First-principles data

| crystal | case | functional | remark | defect level (0/-1) above EV of silicon [eV] |
|---|---|---|---|---|
| H interstitial close to the Si(001)/SiO2 interface | 7.1 Å into the Si from interface 1, bonded to 2 Si at charge +1, bonded to 1 Si at charge -1 | HISS | one site in one model; a metastable level in HSE06; its depth differs with its charge; the same calculation in HSE06 missed its lab check | 0.95 |